Within r2SCAN+rVV10, the lithium arsenide (0001)/aluminum antimonide (111)A interface, fit 2 is found to have a work of separation W_sep of 1.33 J/m2, a shortest nearest-neighbour distance across the interface of 2.48 Å and an interfacial dipole of -1.36 eV.